Calculated properties

Q: What does r2SCAN+rVV10 give for UFeTlSe$_{3}$ in #63?
A: The average volume of thallium atoms by Bader partitioning is 29.7 Å^3, the average volume of iron atoms by Bader partitioning is 13.9 Å^3, the average volume of uranium atoms by Bader partitioning is 20.7 Å^3 and the average volume of selenium atoms by Bader partitioning is 30.9 Å^3.

Task: estimate the r²SCAN result for Sr8Ca3 in C2/m.
Answer: average volume of strontium atoms by Bader partitioning 44.1 Å^3 and average volume of calcium atoms by Bader partitioning 76.2 Å^3

Q: What does r²SCAN give for ZrLa$_{2}$N$_{2}$Te$_{2}$ in #139?
A: The average volume of lanthanum atoms by Bader partitioning is 20.8 Å^3, the average volume of zirconium atoms by Bader partitioning is 11.6 Å^3, the average volume of nitrogen atoms by Bader partitioning is 14.7 Å^3 and the average volume of tellurium atoms by Bader partitioning is 39.1 Å^3.

Q: What does r²SCAN give for MnAu2 in Cmcm?
A: The average volume of manganese atoms by Bader partitioning is 11.3 Å^3 and the average volume of gold atoms by Bader partitioning is 19.6 Å^3.

Q: What does r²SCAN give for La6Ga11TaO28 in C2?
A: The average volume of lanthanum atoms by Bader partitioning is 18.8 Å^3, the average volume of gallium atoms by Bader partitioning is 8.3 Å^3, the average volume of tantalum atoms by Bader partitioning is 8.9 Å^3 and the average volume of oxygen atoms by Bader partitioning is 14.0 Å^3.

Q: What does r²SCAN give for InZn$_{2}$Ag$_{3}$ in #59?
A: The average volume of silver atoms by Bader partitioning is 18.1 Å^3, the average volume of zinc atoms by Bader partitioning is 14.7 Å^3 and the average volume of indium atoms by Bader partitioning is 19.2 Å^3.

Q: What does r2SCAN+U give for V$_{3}$NaO$_{7}$ in #5?
A: The average volume of sodium atoms by Bader partitioning is 8.4 Å^3, the average volume of vanadium atoms by Bader partitioning is 7.6 Å^3 and the average volume of oxygen atoms by Bader partitioning is 15.4 Å^3.

Q: What does r2SCAN+U give for NpSr$_{2}$KCl$_{8}$ in #10?
A: The average volume of potassium atoms by Bader partitioning is 21.3 Å^3, the average volume of strontium atoms by Bader partitioning is 19.6 Å^3, the average volume of neptunium atoms by Bader partitioning is 21.4 Å^3 and the average volume of chlorine atoms by Bader partitioning is 37.6 Å^3.

Q: What does r²SCAN give for Ni$_{4}$Y in #12?
A: The average volume of yttrium atoms by Bader partitioning is 13.9 Å^3 and the average volume of nickel atoms by Bader partitioning is 13.4 Å^3.

Task: estimate the r²SCAN result for ZnRh$_{5}$Hf$_{6}$ in #71.
Answer: average volume of hafnium atoms by Bader partitioning 13.7 Å^3, average volume of rhodium atoms by Bader partitioning 22.0 Å^3 and average volume of zinc atoms by Bader partitioning 16.6 Å^3

Q: What does r²SCAN give for ZrK$_{2}$Te$_{3}$O$_{12}$ in #166?
A: The average volume of potassium atoms by Bader partitioning is 23.8 Å^3, the average volume of zirconium atoms by Bader partitioning is 9.9 Å^3, the average volume of tellurium atoms by Bader partitioning is 8.3 Å^3 and the average volume of oxygen atoms by Bader partitioning is 15.6 Å^3.

Task: estimate the r²SCAN result for AlPdRuMn in #216.
Answer: average volume of manganese atoms by Bader partitioning 10.2 Å^3, average volume of ruthenium atoms by Bader partitioning 20.2 Å^3, average volume of palladium atoms by Bader partitioning 18.8 Å^3 and average volume of aluminum atoms by Bader partitioning 6.2 Å^3